Computed values

Compound & Space group & Theory & Maximum spin magnetic moment on a single atom [μ_B] \\
\hline
UNaK2Br6 & Fm-3m & r2SCAN meta-GGA & 2.913 \\